1. trigonal Fe3Co3NiPd2 (P31m): PBEsol volume per atom 11.8 Å3/atom
2. orthorhombic LiAgCl2 (Pmmn): PBEsol volume per atom 18.6 Å3/atom
3. orthorhombic ThFe2CSi (Cmcm): MACE-MPA-0 (machine-learned potential) volume per atom 14.1 Å3/atom
4. monoclinic CoNiPd2 (P2/m): PBEsol volume per atom 12.7 Å3/atom